HSE06 gives InB3N3As [R3m, rhombohedral] a formation energy of 0.03 eV/atom.
SCAN gives CoPdSi [F-43m] a formation energy of -0.39 eV/atom.